## TiTa2NbCo8 (Pmm2), neutral Ta vacancy (next to 12 Co, 2 Nb and 2 Ta), 24-atom cell
HSE06 hybrid DFT results
average DOS within approximately ±0.4 eV of the Fermi level: 0.571 states/eV per atom
spin polarization near the Fermi level: 16.94 %
M_tot per cell: 29.43 μ_B
largest atomic spin magnetic moment: 2.157 μ_B

## CoNi5 (P4/mmm)
MS1 results
magnetization M: 0.91 Bohr magnetons per atom

## LaCu2GaSn(1 0 0) surface (P4/nmm, #129), t_film = 8.7 Å
HISS results
remark: doubtful: the cells may differ in a second way, such as a distortion that only some of them made, so their differences needn't come from the stated change
E_vac − E_F: 4.15 eV

## LN-type ZnTiO3
rigid-ion Morse (force field) results
elastic tensor component C44: 95.39 GPa
polycrystalline Poisson's ratio ν (Hill average): 0.279
polycrystalline longitudinal sound velocity: 8.051 km/s
polycrystalline transverse sound velocity: 4.461 km/s
elastic-constant Debye temperature T_D: 684.1 K

## CoNiZn2 (Fm-3m)
r2SCAN meta-GGA results
average DOS within approximately ±0.4 eV of the Fermi level: 0.665 states/eV per atom

## Ta2O5 (Cmmm, #65), Y_Ta defect, 1 out of 8
TM results
substitution energy: 2.81 eV

## TaNbIn(1 0 0) surface (I4mm, #107), t_film = 8.7 Å
r2SCAN+rVV10+SOC results
remark: doubtful: it includes the strain energy of another functional's geometry
surface energy: 2.62 J m⁻²

## LaZnIn (P6_3mc, #186), Mg_Zn defect, 1 out of 8
SevenNet-l3i5 (machine-learned potential) results
substitution energy: 0.32 eV

## MgSi2O5 (Cmcm, #63)
SevenNet-l3i5+D3(BJ) (machine-learned potential) results
volume: 9.6 Å³ per atom

## TiNb2Mo (Fm-3m, #225)
PET-OMAD-S (machine-learned potential) results
compression modulus: 159 GPa

## Mo2VO6 (P4_2/mnm, #136), Vac_O× defect (site 1 of 2), supercell size: 36 atoms, reference: pure elements
r2SCAN meta-GGA results
ΔE_f: 5.13 eV

## TiNbMo2Al12 (I4/mmm, #139), N_i× defect, supercell size: 32 atoms, reference: pure elements
rev-vdW-DF2 results
remark: doubtful: it includes the strain energy of another functional's geometry
ΔE_f: -0.10 eV

## BaAg2GaSn(1 0 0) surface (P4/nmm, #129), t_film = 7.1 Å
HSE06 hybrid DFT results
calculated E_gap: 0.00 eV

## Hf2Pt2S3Se5, 2D form
DFT (PBEsol) results
remark: doubtful
EA: 4.88 eV

## TaW6, (10-10) thin film, approximately 10 Å thick, {541} in cubic notation
DFT (PBEsol) results
calculated E_gap: 0.00 eV

## Y3ZnGa3Ge2(10-10) surface (P-62m, #189), t_film = 12.2 Å
DFT-LDA results
calculated E_gap: 0.00 eV

## LiSr4B3N6 (Im-3m, #229), V_N× defect, simulation box of 28 atoms
r2SCAN meta-GGA results
M_tot per cell: 1 μ_B
largest atomic spin magnetic moment: 0.086 μ_B

## AgZn4(1 1 0) surface (C2/m, #12), t_film = 10.5 Å
DFT-LDA results
average DOS within approximately ±0.2 eV of the Fermi level: 0.288 states/eV per atom

## Hf5MoSi4 (P4/m)
r2SCAN meta-GGA results
average DOS within approximately ±0.4 eV of the Fermi level: 0.425 states/eV per atom

## wurtz-stannite MgCu2SiSe4, Au_Si defect, 1 out of 4
HSE06 hybrid DFT results
calculated widest DOS gap near the Fermi level E_F: 1.577 eV
calculated energy of the lowest unoccupied state relative to the highest occupied state: 0.000 eV

## RuPt (R-3m, #166)
OFR2 results
average DOS within approximately ±0.4 eV of the Fermi level: 1.325 states/eV per atom

## CoNiInSb (Pmma, #51)
SOGGA11 results
average DOS within approximately ±0.4 eV of the Fermi level: 0.733 states/eV per atom
spin polarization near the Fermi level: -28.42 %
largest atomic spin magnetic moment: 0.797 μ_B

## Ca5Cu2In (Fmmm), neutral Ca vacancy (9-fold site), 32-atom cell, from the pure elements
r2SCAN meta-GGA results
ΔE_f: 1.78 eV

## Ag2CuTiS4 (I-42m)
HSE06 hybrid DFT results
average DOS within approximately ±0.4 eV of the Fermi level: 0.429 states/eV per atom

## TiRh2Si (I4/mmm, #139)
r2SCAN+SOC results
remark: doubtful: it includes the strain energy of another functional's geometry
E_form: -0.95 eV atom⁻¹

## YbZnPb(10-10) surface (P6_3mc, #186), t_film = 16.3 Å
MACE-MPA-0 (machine-learned potential) results
surface energy: 0.83 J m⁻²

## ZrSnSe2S2 (P-4, #81), Se_Sn× defect (next to 4 Se), supercell size: 24 atoms, reference: pure elements
PET-OMAD-S (machine-learned potential) results
ΔE_f: 2.19 eV

## Sn5Se5S(1 0 0) surface (C2/m, #12), t_film = 18.3 Å
r2SCAN+SOC results
remark: doubtful: it includes the strain energy of another functional's geometry
surface energy: 0.45 J m⁻²

## Ta3W (R-3m, #166), V_Ta× defect, simulation box of 32 atoms
DFT (PBEsol) results
average DOS within approximately ±0.4 eV of the Fermi level: 1.018 states/eV per atom

## CsLiMgS2 (C2/m, #12), P_S defect (5-fold site), 1 out of 12
PET-OMat-S (machine-learned potential) results
substitution energy: 3.10 eV

## LaRhGa(11-20) surface (P6_3/mmc, #194), t_film = 8.7 Å
DFT (PBEsol) results
calculated E_gap: 0.00 eV

## WMo4S4Se6 (Cm, #8), 2D form, N = 2 layers
r2SCAN+D3(BJ) results
calculated direct band gap: 1.482 eV